Pt4In(0 0 1) (Imma, no. 74), 6.9 Å thick film | rev-vdW-DF2 | density of states within about 0.2 eV of the Fermi energy 1.047 states/eV per atom
Mg2Y3In(1 1 0) (P4/mmm, no. 123), 10.6 Å thick film | HSE06 | density of states within about 0.2 eV of the Fermi energy 0.944 states/eV per atom
TaVB4(11-20) (P6/mmm, no. 191), 4.6 Å thick film | HSE06 | density of states within about 0.2 eV of the Fermi energy 0.294 states/eV per atom
VWGeSi3 (P4mm, no. 99) | HSE06 | density of states within about 0.2 eV of the Fermi energy 0.251 states/eV per atom
Sn3AsTe2 (I4/mmm) | HSE06 (remark: doubtful) | density of states within about 0.2 eV of the Fermi energy 0.362 states/eV per atom
Y4Al2O (I4/mmm, no. 139) | HSE06 | density of states within about 0.2 eV of the Fermi energy 0.263 states/eV per atom
MnAu2Ag (I-4m2) | PBEsol+SOC | density of states within about 0.2 eV of the Fermi energy 0.379 states/eV per atom | maximum spin magnetic moment on a single atom 4.004 μ_B | largest single-atom μ_orb (magnitude) 0.034 μ_B
Fe2Rh6B (Fm-3m), (111) surface, 13.4 Å film | r2SCAN | density of states within about 0.2 eV of the Fermi energy 0.724 states/eV per atom | spin polarisation near the Fermi level 6.15 % | maximum spin magnetic moment on a single atom 3.566 μ_B
Ir5Rh4(1 0 0) (I4/mmm, no. 139), 8.1 Å thick film | HISS (remark: doubtful) | density of states within about 0.2 eV of the Fermi energy 0.763 states/eV per atom
TaCu5 (P4/mmm), (101) surface, 10.5 Å film | r2SCAN | density of states within about 0.2 eV of the Fermi energy 0.437 states/eV per atom
CaCuIn (P-62m), (10-10) surface, 12.7 Å film | HSE06 | density of states within about 0.2 eV of the Fermi energy 0.482 states/eV per atom
Cu2Sb2Se5 (C2/m, no. 12), freestanding sheet, number of layers: 2 | LDA | density of states within about 0.2 eV of the Fermi energy 0.556 states/eV per atom
Sc5Co4Pd(1 1 0) (P4/mmm, no. 123), 8.7 Å thick film | r2SCAN+rVV10 | density of states within about 0.2 eV of the Fermi energy 0.835 states/eV per atom
Mg2PdGa3(10-10) (P63/mmc, no. 194), 4.5 Å thick film | HSE06 (remark: doubtful) | density of states within about 0.2 eV of the Fermi energy 0.395 states/eV per atom
ZrCuGa(0 1 0) (Pnma, no. 62), 8.3 Å thick film | HSE06 | density of states within about 0.2 eV of the Fermi energy 0.612 states/eV per atom
Be2Hf(11-20) (P6/mmm, no. 191), 5.7 Å thick film | r2SCAN | density of states within about 0.2 eV of the Fermi energy 0.803 states/eV per atom